{"formula": "aqueous oxidation of the Si-C bond of SiF3-CH3 (a cluster model of a low-k organosilicate) by HO2⁻", "case": "3 additional explicit water molecules, 1 M etchant, stepwise oxidation", "xc": "ωB97M-V/SMD//B3LYP-D4", "remark": "this method missed its lab check; no saddle was found, so a constrained structure stands in for it; in ωB97M-V/SMD it lies below a neighboring minimum, so is no barrier from that side; a structure keeps a stray imaginary mode", "ΔG of TS1 for Si-O bond formation at 25 °C with respect to the separate reactants [kJ/mol]": 20.1}
{"formula": "[1-210](30-31) symmetric tilt GB (tilt axis, then GB plane) in hcp Zr", "xc": "r²SCAN", "remark": "this method missed its lab check; a lower structure may exist; may depend on the cell's size", "grain-boundary energy γGB [J m⁻²]": 0.547, "interfacial excess volume per unit area [angstrom]": 0.06}
{"formula": "amorphous In-Ga-Zn oxide (In:Ga:Zn = 3:1:2)", "case": "Ga atom (bonded to 4 O; 2.37 Å from the defect) at interstitial H (charge -1; as H on metal; nearest metals Zn at 1.7 Å, In at 1.9 Å, Ga at 2.4 Å, Zn at 3.2 Å and In at 3.3 Å)", "xc": "LAK on r²SCAN geometries", "remark": "such values missed their lab check; a learned potential made the glass; usually not the lowest form at this charge", "⁷¹Ga NMR quadrupolar coupling parameter C_Q [MHz]": -17.4}
{"formula": "a free-standing (110) film of 2 cation layers cut from tetragonal (P42/nmc) HfO2", "case": "indexed on a 3.6 × 3.6 × 5.2 Å cell, with 2 H2O taken up on each face per 26 Å² cell", "xc": "r²SCAN+rVV10", "remark": "not checked against measurements; the bare film was held to its symmetry; sensitive to the arrangement of H", "change in ionization potential relative to the bare film (from the bulk VBM, averaged over both surfaces) [eV]": -1.88}
{"formula": "gas-phase protolysis MoCp(CO)2(NO) + HCl → MoCl(CO)2(NO) + CpH", "xc": "transition-state theory with Eckart tunneling on r²SCAN-D4//ωB97X-D3(BJ)", "remark": "the same calculation in ωB97M-V missed its lab check on rates", "log10 of the high-pressure-limit rate constant (cm³ molecule⁻¹ s⁻¹) at 100 °C": -26.7, "log10 of the high-pressure-limit rate constant (cm³ molecule⁻¹ s⁻¹) at 200 °C": -24.0, "log10 of the high-pressure-limit rate constant (cm³ molecule⁻¹ s⁻¹) at 300 °C": -22.2, "log10 of the high-pressure-limit rate constant (cm³ molecule⁻¹ s⁻¹) at 400 °C": -20.9}
{"formula": "dissociation of gaseous MoFCl3⁺ into MoFCl2 and Cl⁺", "xc": "ωB97M-V//ωB97X-D3(BJ)", "remark": "not checked against measurements", "ΔE_diss(0 K) [eV]": 7.17}
{"formula": "Mo on Ru's site in amorphous Ru50Zr50", "case": "mean over sites", "xc": "r²SCAN", "remark": "this method missed its lab check; a learned potential made the glass; some hops differ from the host atom's; sites were chosen for an easy hop of the host's atom", "relative activation energy for vacancy hopping vs Ru (barrier difference less binding) [eV]": 0.28}
{"formula": "monoclinic zirconia", "case": "Nb at the Zr position, charge +1, atom: Zr with 7 O at 2.05 to 2.24 Å, 3.9 Å from the defect", "xc": "r²SCAN ΔSCF", "remark": "such values missed their lab check, which had only other elements", "change in zirconium 3d binding energy from its perfect-crystal value [eV]": 0.26, "initial-state Zr 3d binding-energy shift with respect to the pristine crystal [eV]": 0.27, "final-state relaxation contribution to the Zr 3d BE shift from the perfect-lattice value [eV]": -0.01}
{"formula": "ditantalum silicide", "sg": "#140", "case": "0.2 atomic percent excess tantalum", "xc": "RPBE + transition-state theory with r²SCAN vibrations", "remark": "the same calculation in r2SCAN missed its lab check on diffusion in compounds; a lower path may exist", "Ea(Df.u., ⊥ c, 300 °C) for net transport of whole formula units, non-tracer [eV]": 5.93, "log10 D of whole formula units (D in cm²/s, net transport, not tracer) at 100 °C, perpendicular to the c axis": -80.6, "log10 D of whole formula units (D in cm²/s, net transport, not tracer) at 300 °C, perpendicular to the c axis": -52.6, "log10 D of whole formula units (D in cm²/s, net transport, not tracer) at 400 °C, perpendicular to the c axis": -44.9}
{"formula": "copper", "sg": "#225", "case": "Ca_Cu at the (111) extrinsic stacking fault", "xc": "r²SCAN", "Q_Bader(Ca), site nearest the fault plane [e]": 1.19, "distance between calcium and its closest atom, for Ca on the site nearest the fault plane [angstrom]": 2.645, "QTAIM charge of Ca at a site remote from the fault [e]": 1.20, "nearest-neighbor distance of Ca far from the fault [angstrom]": 2.645, "relaxation volume far from the fault [Å3]": 14.4}
{"formula": "O vacancy with one H inside, in amorphous GaZnO (cation ratio Ga:Zn = 5:1)", "case": "17-site average, 3 Ga around the site", "xc": "HSE", "remark": "a learned potential made the glass; not checked against measurements; leaves out levels buried in the valence band", "EKS − E_CBM for the filled defect level, q = -1 [eV]": -1.93}
{"formula": "amorphous In-Ga-Zn-O (In:Ga:Zn = 2:1:3)", "case": "Zn atom (bonded to 4 O; 3.58 Å from the defect) at an O vacancy holding one H (charge -1; as H on metal; the missing O was bonded to 1 In and 2 Zn; nearest metals Zn at 1.9 Å, Zn at 2.2 Å, In at 2.4 Å, In at 2.8 Å and Zn at 3.1 Å)", "xc": "LAK on r²SCAN geometries", "remark": "such values missed their lab check; a learned potential made the glass; it may ionize in a larger cell; metals trap two of the electrons, and in HSE06 such forms are almost never as stable as charge +1", "⁶⁷Zn C_Q [MHz]": -24.4}
{"formula": "amorphous SiO2 with 4.1 OH per nm²", "case": "F atom (bonded to Hf; one of 4 alike) of intact adsorbed HfF4, coverage 0.69 per nm²", "xc": "r²SCAN ΔSCF on r²SCAN+rVV10 geometries", "remark": "not checked against measurements; one small patch, and a learned potential made the glass; the surface is metastable, as it has a lower form", "F 1s core-level shift (CLS) from the line of F bound to Hf in gas-phase HfF4 [eV]": -2.02, "ΔBE_initial(F 1s) vs. F bonded to Hf in HfF4(g) [eV]": -1.28, "screening term in ΔEB(F 1s) relative to Hf-bound F in HfF4(g) [eV]": -0.74}
{"formula": "a-TiO2 slab with 4.1 surface OH per nm²", "case": "reaction O-H* + Ru(cymene)(chd) → O-Ru(chd)(cymene·H)* (Ru(cymene)(chd) = (1,3-cyclohexadiene)(p-cymene)ruthenium), slab cell with a surface area of 1.46 nm²", "xc": "r²SCAN+rVV10", "remark": "one patch of a glass that a learned potential made", "dTS(H–C) of the bond formed in the reaction [angstrom]": 1.38, "dTS(Ru–O) of the bond formed in the reaction [angstrom]": 2.22, "dTS(O–H) of the bond cleaved in the reaction [angstrom]": 1.24, "lower bound on ν_imag of the transition state [cm^-1]": 1280}
{"formula": "near-interface trivalent silicon (two N back bonds, one O back bond), Si2N2O on Si(001)", "case": "within non-crystalline Si2N2O, 3.4 Å from interface no. 2", "xc": "HSE", "remark": "one site in one model; this method missed its lab check", "Fermi-contact term A_iso for Si-29, atom of highest spin density, q = 0 [MHz]": -1077.4}
{"formula": "[AuCl(H2O)] species in an aqueous medium", "case": "linear, S = 0", "xc": "B3LYP-D4/C-PCM with no outer waters", "d(Au–Cl) [angstrom]": 2.280, "Au–OH2 bond length [angstrom]": 2.119}